Computed values

Crystal & Space group & Functional & Lowest crystal-field (d-d) exciton energy calculated with the BSE [eV] \\
\hline
Mg3 S4 V1 & Cmmm, #65 & the spin-polarised Bethe-Salpeter equation (on G0W0's levels from HSE06) & 1.30 \\
Ca3 O4 V1 & Pm-3m, #221 & the spin-polarised Bethe-Salpeter equation (on G0W0's levels from HSE06) & 0.85 \\
monoclinic vanadium sesquioxide & - & the spin-polarised Bethe-Salpeter equation (on G0W0's levels from HSE06) & 0.18 \\